Calculated properties

Compound, Symmetry, Functional, Remark, Magnetization M [Bohr magnetons per atom]
CdBr, P-3m1, r²SCAN+rVV10, -, 0.00
Cs2NaTlF6, Fm-3m, optB86b-vdW, -, 0.00
ZrCuSi2, P4/nmm, r2SCAN, -, 0.00
NiRhBi6, C2/m, r2SCAN, -, 0.00
LuAgTe2, R-3m, r²SCAN+rVV10, -, 0.00
Cs3TaS4, I-43m, r²SCAN+rVV10, -, 0.00
BaPd2Si, Cmcm, r2SCAN, -, 0.00
SnMo6S8, R-3, r2SCAN, -, 0.00
RbBiCl4, P2/c, r²SCAN+rVV10, -, 0.00
CsNaRu3As3, P4mm, r²SCAN+rVV10, -, 0.00
Heusler YPd2Bi, -, r²SCAN+rVV10, -, 0.00
ZrRh3B, Pm-3m, r²SCAN+rVV10, -, 0.00
LiAlSiO4, Imma, r2SCAN, -, 0.00
CaPt, Pm-3m, r²SCAN+rVV10, -, 0.00
β-Y2Si2O7, -, r2SCAN, -, 0.00
CuAu-ordered GaAlAs2, P-4m2, r²SCAN+rVV10, -, 0.00
SmThAl6, P-6m2, r2SCAN, 4f moments left out, 0.00
Heusler ScPd2Pb, -, r²SCAN+rVV10, -, 0.00
RaAc2Pd2Pt, Cmcm, r²SCAN+rVV10, -, 0.00
TiNb4GaSn2, I4/mcm, r2SCAN, -, 0.00
BaSeS, P4/mmm, r²SCAN+rVV10, -, 0.00
Sc2NCl2, R-3m, rev-vdW-DF2, -, 0.00
BaPt3Al4, P4/mmm, r2SCAN, -, 0.00
Pb2CdUO6, P21/c, r2SCAN, -, 0.00
MgCu2-type BaPt2, -, PBE, -, 0.00
HfNiP, Pnma, r2SCAN, -, 0.00
BaCuBi, P6_3/mmc, r²SCAN+rVV10, -, 0.00
CuThNSe, R-3m, r²SCAN+rVV10, -, 0.00
CaAuBi, P4/nmm, r²SCAN+rVV10, -, 0.00
SrLa2C6, Fmmm, r²SCAN+rVV10, -, 0.00
CaPdGa, Pnma, r2SCAN, -, 0.00
Tb2ThAl6, I4_1/amd, r2SCAN, 4f moments left out, 0.00